Simulation summary

According to r²SCAN, tetragonal LaSc2Ag (space group P4mm, tetragonal) has an E_f of -0.09 eV/atom.
At the r²SCAN level, Eu2Pt2In (space group C2/c) (remark: metallic, and in good metals electrons carry most of the heat) shows a Pugh's ratio B/G of 2.61, a longitudinal elastic wave velocity (vl) of 3.20 km s⁻¹, a vt of 1.61 km s⁻¹, an average sound speed v_avg of 1.81 km s⁻¹, a θD of 187 K and a glass limit of κ_lat of 0.43 W/(m K).
At the r²SCAN level, monoclinic La3Zn4Ge4 (space group C2/m, monoclinic) shows a distance between the nearest zinc and germanium atoms of 2.46 Å, a distance between the nearest lanthanum and zinc atoms of 3.13 Å and a distance between the nearest lanthanum and germanium atoms of 3.14 Å.
According to r²SCAN, orthorhombic FeCo5 (space group Cmmm, orthorhombic) has a zz component of the Fe electric-field-gradient tensor in its principal axis system of -0.24 ×10²¹ V/m² and a Fe quadrupolar asymmetry parameter ηQ of 0.16.
According to r2SCAN+rVV10, monoclinic RbCuPtSe3 (space group P21/m, monoclinic) has a Fermi-level density of states g(EF) in the presence of SOC of 0.26 per eV per atom.
According to r²SCAN, tetragonal ordered Hf0.5Zr0.5Co (space group P4/mmm, tetragonal) has a bare Drude plasma energy of 4.74 eV, a lowest unscreened intraband plasma energy over electric-field directions of 4.65 eV, an energy of the lowest plasmon mode of 15.56 eV, a fraction of incident sunlight absorbed by an opaque specimen of 50 %, a light transmittance τv of a 10 nm layer of 27 % and a width of the hyperbolic region of 0.00 eV.
According to r2SCAN+rVV10, orthorhombic Y4Bi3Se (space group Cmmm, orthorhombic) has a volume-normalized absorption cross section of a small nanosphere in water (400–700 nm) of 11 μm²/μm³ and a volume-normalized absorption cross section of a small nanosphere in water (700–1350 nm) of 5.3 μm²/μm³.
According to r²SCAN, orthorhombic GdCu6 (space group Pnma, orthorhombic) has a mean Bader basin volume V_Bader of Gd of 16.4 Å³ and a mean Bader basin volume V_Bader of Cu of 13.7 Å³.
At the r²SCAN level, tetragonal BaAu2ZnAl (space group I-4m2, tetragonal) shows a mean Bader basin volume V_Bader of Ba of 26.1 Å³, a mean Bader basin volume V_Bader of Au of 31.3 Å³, a mean Bader basin volume V_Bader of Zn of 15.7 Å³ and a mean Bader basin volume V_Bader of Al of 10.9 Å³.
At the r²SCAN level, orthorhombic V5Mn6Ge (space group Cmmm, orthorhombic) shows a mean Bader basin volume V_Bader of V of 11.7 Å³, a mean Bader basin volume V_Bader of Mn of 14.2 Å³ and a mean Bader basin volume V_Bader of Ge of 17.7 Å³.
At the r2SCAN+rVV10 level, monoclinic FrAgCu2Se2 (space group C2/m, monoclinic) shows a distance between the nearest copper and selenium atoms of 2.27 Å, a distance between the nearest silver and selenium atoms of 2.53 Å and a distance between the nearest francium and selenium atoms of 3.65 Å.
According to r²SCAN, tetragonal HfTi2Ga (space group P4/mmm, tetragonal) has a Fermi-level density of states g(EF) in the presence of SOC of 0.76 per eV per atom.